First-principles data

crystal & symmetry & system & theory & remark & result \\
\hline
Na6O2ClBr & Cmmm & - & CAM-B3LYP & - & theoretical band gap 6.5 eV \\
Li2BaSiSTeSe2 & Cm & - & HSE06 & - & formation energy -1.3 eV/atom \\
Ag$_{2}$NiY$_{3}$ & P4/mmm & - & HSEsol & - & density of states within about 0.2 eV of the Fermi level 0.534 states/eV per atom \\
AlAsSiS & P3m1 & -1% (0001) biaxial strain & r2SCAN+D3(BJ) & - & volume 22 Å³/atom \\
BiInK$_{2}$I$_{6}$ & R3 & - & PBEsol & - & bulk modulus 14 GPa \\
C$_{6}$H$_{11}$NO$_{2}$ & P$\bar{1}$ & uniaxial strain ∥ [010]: +0.5% & r2SCANh & doubtful: a label or description may not fit the structure that was computed & theoretical band gap 6.3 eV \\
RbBrCl2 & R-3m & +1% biaxial strain in the (0001) plane & PBEsol & - & volume 30 Å³/atom \\
Sn$_{5}$MgSe$_{6}$ & C2/m & - & HSE06 & - & shortest distance from Se to its first shell of neighbours 2.777 Å; longest distance from Se to its first shell of neighbours 3.237 Å \\
Ta$_{5}$TiNb$_{2}$ & Imm2 & - & MACE-MPA-0 (machine-learned potential) & - & formation energy 0.0 eV/atom \\
Be$_{2}$SbN$_{3}$ & Cmc2$_{1}$ & - & HSE06 & - & density 5.250 g/cm³; mean distance to the nearest neighbour 1.793 Å; lattice constant a 9.071 Å; lattice constant b 5.179 Å; lattice constant c 4.896 Å \\
Ni$_{2}$Ru$_{4}$Lu$_{5}$La & I4/mmm & - & PBEsol & - & density of states within about 0.4 eV of the Fermi level 0.502 states/eV per atom \\
VCrRbCl$_{6}$ & P$\bar{3}$1c & (0001) plane strained biaxially by +1.5%, remaining dimensions unchanged & r2SCAN & - & largest spin moment on one atom 3.127 μB; energy relative to the unstrained cell 2.257 meV/atom; mean in-plane stress, positive in tension 0.988 GPa \\